Simulation summary

r2SCAN predicts that Al8LaZn3 (P3m1, no. 156) has a DOS near E_F (about ±0.4 eV) of 0.427 states/eV per atom.